First-principles data

* BaTaRuAs₂ (I4̄m2), silicon-on-arsenic substitution (Si_As), 1 in 10: DFT (PBEsol) N(E) within ~0.4 eV of EF 0.516 states/eV per atom
* Fe4Pd3Ni (C2/m): DFT (PBEsol) aggregate compressional wave velocity VP 5.336 km/s, polycrystalline transverse sound velocity 2.516 km/s, elastic Debye temperature θD 361.5 K
* MoPt₂(110) surface (Immm), 13.5 Å film: HSE06 hybrid DFT N(E) within ~0.2 eV of EF 0.543 states/eV per atom
* RhCoZnSn (F-43m), (110) surface, 4.3 Å film: HSE06 hybrid DFT (remark: doubtful: it includes the strain energy of another functional's geometry) γ_surf 1.11 J/m2
* Ba₂V₃O₉ (P2₁), strontium-on-barium substitution (Sr_Ba) (10-fold site), 1 in 4: HSE06 hybrid DFT computed HOMO-LUMO gap 2.881 eV, total spin moment ms of the cell 2 μB, largest on-site spin moment 0.788 μB
* AlB₇N₄P₄ (Cm), 2D sheet, 1 layer: HSE06+D3(BJ) computed E_gap 0.00 eV
* Y2CI2 (P-3m1), sheet, 1 layer: r²SCAN+D3(BJ) electron affinity χ 4.49 eV
* ordered Hf₀.₅Ti₀.₅VSe₄ (C2/m), 2D sheet, 2 layers: HSE06+D3(BJ) net spin moment 0.22 μ_B/atom
* Pt₇Ni (Fm3̄m), neutral interstitial oxygen (Oᵢ), 32-atom cell: DFT (PBEsol) (remark: doubtful) total spin moment ms of the cell 5.769 μB
* Fr2PdH6 (Fm-3m), (110) surface, 6.4 Å film: DFT (PBEsol) ionization potential (IP) 4.89 eV
* MgPtSn(101̄0) surface (P6̄2m), 4.3 Å film: MS-PBEl (remark: doubtful) work function φ 4.07 eV
* CdHfBi (Fmmm): DFT (PBEsol) mean atomic volume 24.0 Å^3/atom